DFT results

La₃Zn₂Ge₄ (lanthanum zinc germanide) (C2/m, no. 12) by r2SCAN → formation energy per atom -0.76 eV/atom
MnPaReO₆ (manganese protactinium rhenium oxide) (P-31c, no. 163) by r²SCAN+U → μ_Mn 4.22 μB, μ_Pa -0.08 μB, μ_Re -0.76 μB
Cs2PtSb2 (Cmcm) by r²SCAN+rVV10 → mean Bader basin volume V_Bader of Cs 39.8 Å³, mean Bader basin volume V_Bader of Pt 27.5 Å³, mean Bader basin volume V_Bader of Sb 42.3 Å³
TlBiCl4 (C2/c) by r²SCAN+rVV10 → energy offset between the first and second valence bands 0.21 eV
Y3Ir2Ge4 (C2/m) by r2SCAN → number of electrons in occupied 4p states per Ge atom 2.9, occupied Ge 4p band centre relative to EF -3.50 eV
double perovskite Ca₂AlNbO₆ by r2SCAN → elastic tensor component C44 130 GPa, elastic tensor component C55 118 GPa, elastic tensor component C66 100 GPa, elastic tensor component C15 4.3 GPa, elastic tensor component C25 3.4 GPa, elastic tensor component C35 -4.9 GPa
intermetallic Ca₂AgGa (Fm-3m, no. 225) by r2SCAN → average QTAIM charge of Ca 1.33 e, average QTAIM charge of Ag -1.22 e, average QTAIM charge of Ga -1.43 e
C10H14Cl2N10O (P2/c) by r²SCAN+rVV10 → Cl quadrupolar coupling constant CQ (absolute value) 7.57 MHz, highest nuclear quadrupole resonance frequency of chlorine 3.98 MHz
KBi(SO4)Cl2 (P212121) by r2SCAN → r2SCAN-calculated gap in the absence of spin-orbit effects 4.67 eV
Rb2CoF5 (Pmmm) by r²SCAN+U → mean Bader basin volume V_Bader of Rb 25.2 Å³, mean Bader basin volume V_Bader of Co 7.1 Å³, mean Bader basin volume V_Bader of F 15.4 Å³
GaAl₂CrS₆ (gallium aluminum chromium sulfide) (C2/c, no. 15) by r2SCAN → number of electrons in occupied 4s states per Ga atom 1.0, band center ε_4s − E_VBM of occupied Ga states -7.54 eV, number of electrons in occupied 4p states per Ga atom 1.7, number of electrons in occupied 3p states per Al atom 1.6, number of electrons in occupied 3d states per Cr atom 4.6, band center ε_3d − E_VBM of occupied Cr states -2.26 eV
B1 Mg2 Nb1 O6 (Pnma, no. 62) by r2SCAN → cell volume per atom 9.9 A^3/atom
C₁₀H₁₇O₂PS (C2, no. 5) by r²SCAN+rVV10 → m*h (∥ [101]) 6.3 m_e, mh* (∥ b) 13 m_e
Ac3 N5 P1 (I4/mcm, no. 140) by r2SCAN → electric field gradient Vzz at P -1.15 ×10²¹ V/m², EFG asymmetry parameter η at the P site 0.00
intermetallic MgZrPd₆ (P4/mmm, no. 123) by r2SCAN → imaginary part of the interband dielectric function at 0.5 eV 36, imaginary part of the interband dielectric function at 0.75 eV 32, imaginary part of the interband dielectric function at 1 eV 17, imaginary part of the interband dielectric function at 1.25 eV 15, imaginary part of the interband dielectric function at 1.5 eV 17, imaginary part of the interband dielectric function at 2 eV 37
RbKGeSe2S (C2/m) by r²SCAN+rVV10 → electron mass parallel to the b-axis 0.62 m_e, me* at 16° from the ab-plane normal 0.72 m_e, electron mass 16° off the a-axis 2.2 m_e